Calculated properties

- oxidation of the Si–H bond in the silicon cluster model Si(SiH3)3–H by HO2⁻ in aqueous solution, multi-step oxidation in 1 M etchant, no added explicit water molecules: DLPNO-CCSD(T)/CBS//B3LYP-D4 plus ωB97M-V/SMD solvation (remark: this method missed its lab check; no saddle was found, so a constrained structure stands in for it; in ωB97M-V/SMD it lies below a neighboring minimum, so is no barrier from that side; with so few waters the separated reactants lie too high, so the etchant seems too reactive) Gibbs energy of the first transition state relative to the separated reactants (Si-O forms, 25 °C) 27.5 kJ/mol
- Si–N bond scission by aqueous HF/H3PO4 in the SiN_x model cluster Si(NH2)F2-N(SiH3)2, 3 additional explicit water molecules, 1 M preassociated etchant, associative pathway: LC-ωPBE-D3(BJ)/SMD//B3LYP-D4 (remark: this method missed its lab check; no saddle was found, so a constrained structure stands in for it; in ωB97M-V/SMD it lies below a neighboring minimum, so is no barrier from that side) Gibbs energy of the first transition state relative to the separated reactants (Si-F forms, 25 °C) 21.9 kJ/mol
- oxidation of the Ga–As bond in the GaAs cluster model Ga(OH)2(H2O)-AsH2 by H2O2 in aqueous solution, 1 extra explicit H2O, 1 M etchant, multistep oxidation: LC-ωPBE-D3(BJ)/SMD//B3LYP-D4 (remark: this method missed its lab check; includes the metal's uptake of water; the metal may hold too few waters) Gibbs energy of the first transition state relative to the separated reactants (Ga-O forms and Ga-O breaks, 25 °C) 45.0 kJ/mol, Gibbs energy of the first intermediate relative to the separated reactants (with the bond whole and a new group other than water on the metal, 25 °C) 29.2 kJ/mol, Gibbs energy of the second transition state relative to the separated reactants (3 H transfers, 25 °C) 74.5 kJ/mol, Gibbs energy of the second intermediate relative to the separated reactants (with the bond whole and a new group other than water on the metal, 25 °C) 27.2 kJ/mol, Gibbs energy of the third transition state relative to the separated reactants (As-O forms, Ga-As breaks, O-O breaks and H transfer, 25 °C) 132.9 kJ/mol
- breaking of the Si-N bond in a cluster model of SiCN, SiF3-NHCH3, on reaction with H3PO4 in the aqueous phase, 3 additional explicit H₂O, etchant at 1 mol L⁻¹, associative reaction path: PBE0-D3(BJ)/SMD//B3LYP-D4 (remark: this method missed its lab check; no saddle was found, so a constrained structure stands in for it) Gibbs energy of the first transition state relative to the separated reactants (Si-O forms, 25 °C) 28.9 kJ/mol
- breaking of the Si-O bond in a cluster model of SiO2, Si(OSiH3)3-OSiH3, on reaction with H3PO4 in the aqueous phase, 3 additional explicit H₂O, etchant at 1 mol L⁻¹, associative reaction path: ωB97M-V/C-PCM//B3LYP-D4 (remark: this method missed its lab check) Gibbs energy of the first transition state relative to the separated reactants (Si-O forms, 25 °C) 62.2 kJ/mol, Gibbs energy of the first intermediate relative to the separated reactants (adduct, 25 °C) 52.0 kJ/mol
- aqueous oxidation of the Si-P bond of Si(OH)3-PH2 (a cluster model of phosphorus-doped silicon) by H2O2, reactants plus 3 explicit H2O, etchant conc. 1 M, multistep oxidative route: r2SCAN-D4/SMD//B3LYP-D4 (remark: this method missed its lab check; in ωB97M-V/SMD it lies below a neighboring minimum, so is no barrier from that side) Gibbs energy of the first transition state relative to the separated reactants (Si-O forms and H transfer, 25 °C) 57.5 kJ/mol
- aqueous cleavage of the Ga-N bond of Ga(OH)2(H2O)-NHGa(OH)2(H2O) (a cluster model of GaN) by NH2OH (by its O), 1 M etchant, 3 more waters treated explicitly, bond from the metal to the incoming group forms first: ωB97M-V/SMD//B3LYP-D4 (remark: this method missed its lab check; includes the metal's uptake of water; the metal may hold too few waters; forms with a further bridge, which can be much lower, were left out) Gibbs energy of the first transition state relative to the separated reactants (Ga-O forms, 25 °C) 18.1 kJ/mol
- the aqueous oxidation of the Si-H bond of SiH-H on an edge of a ten-atom cage cut from silicon and capped with H, as on a (100) face (a cluster model of silicon) by ClO⁻, 3 further explicit waters, etchant at 1 mol/L, multistep oxidation: LC-ωPBE-D3(BJ)/SMD//B3LYP-D4 (remark: this method missed its lab check; in ωB97M-V/SMD it lies below a neighboring minimum, so is no barrier from that side) Gibbs energy of the first transition state relative to the separated reactants (Si-O forms, 25 °C) 55.3 kJ/mol
- Si–Si bond cleavage in the silicon cluster model SiH(SiH3)F-SiH3 by OH⁻ in the presence of N(CH3)4⁺ in aqueous solution, 3 additional explicit water molecules, 1 M preassociated etchant, associative pathway: LC-ωPBE-D3(BJ)/SMD//B3LYP-D4 (remark: this method missed its lab check; no saddle was found, so a constrained structure stands in for it; in ωB97M-V/SMD it lies below a neighboring minimum, so is no barrier from that side) Gibbs energy of the first transition state relative to the separated reactants (Si-O forms and H transfer, 25 °C) 27.6 kJ/mol
- HF2⁻-mediated Si–O bond scission in the SiO2 model cluster Si(OSiH3)F2-OSiH3 in water, 4 additional explicit H₂O, etchant at 1 mol L⁻¹, associative reaction path: LC-ωPBE-D3(BJ)/SMD//B3LYP-D4 (remark: this method missed its lab check; in ωB97M-V/SMD it lies below a neighboring minimum, so is no barrier from that side) Gibbs energy of the first transition state relative to the separated reactants (Si-F forms, 25 °C) 30.5 kJ/mol, Gibbs energy of the third transition state relative to the separated reactants (H transfer, 25 °C) -3.4 kJ/mol
- HF attack with H3O⁺ on the Ge-Ge bond of GeH(OH)2-GeH3 in aqueous solution (germanium cluster model), 3 additional explicit water molecules, 1 M preassociated etchant, associative pathway: ωB97M-V/SMD//B3LYP-D4 (remark: this method missed its lab check; in ωB97M-V/SMD it lies below a neighboring minimum, so is no barrier from that side) Gibbs energy of the first transition state relative to the separated reactants (Ge-F forms and 2 H transfers, 25 °C) 65.8 kJ/mol
- scission of the Sn-O bond of Sn(OH)3-OIn(OH)2(H2O) by H3PO4 in aqueous medium, with Sn(OH)3-OIn(OH)2(H2O) a cluster model of an oxide of In, Ga, Zn or Sn such as IGZO or ITO, 1 M etchant, 3 more waters treated explicitly, bond from the metal to the incoming group forms first: PBE0-D3(BJ)/SMD//B3LYP-D4 (remark: this method missed its lab check; includes the metal's uptake of water; the metal may hold too few waters; forms with a further bridge, which can be much lower, were left out) Gibbs energy of the first transition state relative to the separated reactants (Sn-O forms, 25 °C) -73.2 kJ/mol, Gibbs energy of the second intermediate relative to the separated reactants (with the bond whole and a new group other than water on the metal, 25 °C) -91.1 kJ/mol, Gibbs energy of the third transition state relative to the separated reactants (Sn-O breaks, 25 °C) -77.1 kJ/mol